- *CH3CHCHC → *CH3CCHC + *H on the Co/Si-terminated CoSi(100) facet: RPBE//rev-vdW-DF2 energy barrier for the surface reaction from the adsorbed initial state 0.85 eV
- gas-phase dissociative electron attachment e⁻ + Si2H5(NiPr2) → SiH3SiH2NCH(CH3)2⁻ + iPr, parent molecule: (diisopropylamino)disilane: PBE0-D3(BJ)//ωB97X-D3(BJ) (remark: not checked against measurements) 0 K thermochemical limit for the reaction 1.31 eV
- Mo2N (space group I41/amd, no. 141), point defect Co_N: RPBE on r2SCAN geometries (remark: not checked against measurements; the host's order may not be its lowest; the perfect host can distort, which makes this less sure; the ideal crystal is unstable in this method) solution energy of Co relative to bulk Co and N2 3.30 eV
- a shorted capacitor of monoclinic (P21/c) Hf0.5Zr0.5O2 (001) between Ti-ended TiN(111) electrodes, 8 cation planes thick, ordered alloy, clamped to the polar phase's lattice, twofold axis a along the polar phase's long axis, rock-salt TiN strained to fit the film, abrupt single-domain model, at the wider of its two interfaces: r2SCAN+rVV10 (remark: not checked against measurements; the film reconstructed here) distance along the interface normal from the film's last cations to the 1st electrode layer 2.70 Å, first-layer buckling of the electrode 0.19 Å, areal Bader charge density of the nearer half of the electrode 6.12 e/nm², mean Bader charge on the outermost oxygen atoms of the film -1.41 e, Δz_max of the film's O beyond its outermost cations 1.68 Å
- hcp Ru (11-22)[1-100] symmetric tilt grain boundary containing B, one solute atom per 0.95 nm²: GGA-PBEsol (remark: only its sign in r2SCAN was checked against measurements) Rice-Wang strengthening energy per solute atom (positive = strengthening, negative = embrittling), solute in its most stable site on either fracture surface -0.37 eV
- Al3Sc (space group Pm-3m, no. 221), free-standing [110] NW (diameter 0.47 nm), 6 atoms per repeat, as Al4Sc2, 300 K, current along the wire: PBEsol on rescaled r2SCAN geometries (remark: not checked against measurements) conductance in the ballistic limit 2.28 G₀, area-specific ballistic conductance G_bal/A 1.00 ×10¹⁵ S/m², specific ballistic conductance (G/A) divided by its bulk value 1.74, conductivity ratio σ/σ_bulk assuming equal, constant relaxation times 0.817
- surface reaction Ir(cyclo[C(CH2)CHCHCHCH])(cod)(ads) → Ir(cod)(ads) + cyclo[C(CH2)CHCHCHCH](ads) on Ir(211), cod: 1,5-cyclooctadiene: RPBE//rev-vdW-DF2 (remark: this method puts whole depositions too far uphill) ΔEr (each adsorbed species calculated separately) -1.62 eV
- 2×1-reconstructed Si0.5Ge0.5(100) surface, one F per dimer atom, etch step F(g) → F (on the site's own Si), with the surface's Ge-Si (the named bond) parted (the first reaction of F• near the Si-Ge dimer bond of (*Ge)2(*GeF)SiF), at a site where one Si atom starts bonded to F at 1.59, Ge at 2.38, Ge at 2.39, Ge at 2.46 Å, 1.22 nm² cell: r2SCAN+rVV10 (remark: one random arrangement of the alloy) length of the Si–F bond formed in the reaction, in the product geometry 1.59 Å